Calculated properties

According to r2SCAN, a dilute Bi solute in FeIr4 (I4/m) has a heat of solution of Bi of 2.59 eV, a heat of solution of Bi at saturation of 2.67 eV and a change of volume by one atom of Bi of 9.1 Å³. At the r2SCAN level, a dilute Bi solute in YZr4N6 (Cmcm) shows a heat of solution of Bi of 3.04 eV, a heat of solution of Bi at saturation of 3.04 eV and a change of volume by one atom of Bi of 4.3 Å³.